DFT results

Within GFN1-xTB (tight binding), white tin (elemental tin) (uniaxially strained by +1.2% along [001]) is found to have an energy relative to the unstrained cell of 3.006 meV/atom and a uniaxial stress, positive in tension of 3.206 GPa.